First-principles data

Task: estimate the GGA-PBEsol result for AgGa2Se4 (space group P-42m).
Answer: D(E) averaged from about 0.4 eV below to about 0.4 eV above EF 0.409 states/eV per atom

Task: estimate the PBEsol+SOC result for a Fe atom occupying a Nb lattice site (Fe(Nb)) (4-fold site) in tetragonal Nb3 Si2 (space group P4/mbm) (doped with 16.7% iron).
Answer: D(E) averaged from about 0.4 eV below to about 0.4 eV above EF 0.638 states/eV per atom, total magnetization of the cell 1.92 μB, maximum spin magnetic moment on a single atom 1.976 μB and maximum absolute local orbital moment 0.088 μB

Q: What does r²SCAN+rVV10 give for a Pb atom occupying a Ge lattice site (Pb(Ge)) in tetragonal As2 Ge1 La4 (space group I-42d) (1-in-4 replacement)?
A: The D(E) averaged from about 0.4 eV below to about 0.4 eV above EF is 0.761 states/eV per atom.

Q: What does r2SCAN meta-GGA give for a neutral Al vacancy in YAu8Al4 (space group P-1) (26-atom cell)?
A: The D(E) averaged from about 0.4 eV below to about 0.4 eV above EF is 0.354 states/eV per atom.

Q: What does r²SCAN+rVV10 give for Lu substituting for Hf in Hf2Si (space group I4/mcm) (1 in 16)?
A: The D(E) averaged from about 0.4 eV below to about 0.4 eV above EF is 0.461 states/eV per atom.

Q: What does r2SCAN meta-GGA give for a neutral Co-on-Fe antisite in Zr4FeCo (space group I422) (24-atom cell)?
A: The D(E) averaged from about 0.4 eV below to about 0.4 eV above EF is 0.948 states/eV per atom.

Q: What does SG4 give for a neutral Y monovacancy (V(Y)) (next to 2 Al and 6 Zn) in orthorhombic Al1 Y4 Zn3 (space group Pmmm) (periodic cell with 32 atoms)?
A: The D(E) averaged from about 0.4 eV below to about 0.4 eV above EF is 0.816 states/eV per atom.

Q: What does MGGAC give for a neutral Ru vacancy in YRu2GeP (space group I4mm) (25-atom cell)?
A: The D(E) averaged from about 0.4 eV below to about 0.4 eV above EF is 0.413 states/eV per atom.

Task: estimate the DFT-LDA result for tetragonal Ag1 C1 Ca2 Ir1 (space group P4/mmm).
Answer: D(E) averaged from about 0.4 eV below to about 0.4 eV above EF 0.365 states/eV per atom

Q: What does r2SCAN meta-GGA give for a Sr atom occupying a Sc lattice site (Sr(Sc)) in AlB2-type scandium diboride (space group P6/mmm) (doped with 12.5% strontium)?
A: The D(E) averaged from about 0.4 eV below to about 0.4 eV above EF is 0.283 states/eV per atom.

Task: estimate the SOGGA result for Ca2Pd3Sb (space group P63/mmc).
Answer: D(E) averaged from about 0.4 eV below to about 0.4 eV above EF 0.489 states/eV per atom

Task: estimate the r2SCAN meta-GGA result for a neutral Ag monovacancy (V(Ag)) in monoclinic Ag2 Ca1 F8 Zn1 (space group C2/m) (periodic cell with 24 atoms).
Answer: D(E) averaged from about 0.4 eV below to about 0.4 eV above EF 0.305 states/eV per atom

Task: estimate the r²SCAN+SOC result for monoclinic S1 Sb1 Se1 Sn1 Y4 (space group P2/m).
Answer: D(E) averaged from about 0.4 eV below to about 0.4 eV above EF 0.280 states/eV per atom

Q: What does MS0 give for cubic Ba2 Li1 O6 Ru1 (space group Fm-3m)?
A: The D(E) averaged from about 0.4 eV below to about 0.4 eV above EF is 0.389 states/eV per atom, the spin polarisation of the electronic states near the Fermi level is 71.09 % and the maximum spin magnetic moment on a single atom is 0.686 μB.

Task: estimate the BEEF-vdW result for orthorhombic Cr1 Cu1 F4 Mn2 O4 (space group Immm).
Answer: D(E) averaged from about 0.4 eV below to about 0.4 eV above EF 0.453 states/eV per atom, spin polarisation of the electronic states near the Fermi level 49.09 % and maximum spin magnetic moment on a single atom 3.618 μB

Q: What does HSE06 hybrid DFT give for a substitutional La dopant (La(W)) in tungsten (W) (doped with 12.5% lanthanum)?
A: The D(E) averaged from about 0.4 eV below to about 0.4 eV above EF is 0.475 states/eV per atom.